Calculated properties

r2SCAN+rVV10 gives CsNi8Bi8 in P4/m a bulk modulus of 33 GPa, a G-modulus of 16 GPa and a modulus of elasticity in tension of 41 GPa. r2SCAN+rVV10 gives NiTlBr$_3$ in P6$_3$/mmc a density of 6.35 g/cm3, an energy above the lowest-energy combination of other phases of 34 meV atom⁻¹ and a cohesive energy per atom of 3.11 eV per atom. r2SCAN+U gives CrMnLiO$_4$ in P2/m a heat of formation of -2.18 eV per atom. When SrSiO3 (monoclinic, C2/c) is measured, the density is 3.65 g/cm³. DFT (r2SCAN) predicts that delta-SrSiO$_3$ has a density of 3.84 g/cm3, an energy above the lowest-energy combination of other phases of 16 meV atom⁻¹ and a cohesive energy per atom of 6.25 eV per atom. r2SCAN+U predicts that FeCuRbF$_7$ in Pc has an average volume per atom of 13.9 Å³/atom. r2SCAN+U gives VIBr in I4$_1$md a calculated energy gap of 2.91 eV. r2SCAN+rVV10 predicts that Co$_3$Li$_6$I$_{14}$ in P$\bar{1}$ has a heat of formation of -0.76 eV per atom. r2SCAN+U predicts that VMnO$_4$ in C2/c has a maximum atomic magnetic moment μ$_{max}$ of 3.33 μ_B, a J$_s$ of 0.00 T and an energy by which FM order is favored over the best competing order of -2 meV per magnetic atom. r2SCAN+U gives Mn$_4$Li$_5$O$_{10}$ in P1 a heat of formation of -2.13 eV per atom. hybrid DFT (HSE06) gives K4MgSb2 in R-3m a heat of formation of -0.48 eV per atom. DFT (PBE) predicts that LaFe3Si in P4/nmm has a heat of formation of -0.29 eV per atom. rev-vdW-DF2 predicts that NbSe$_2$Br$_2$ in C2/m has a heat of formation of -0.78 eV per atom.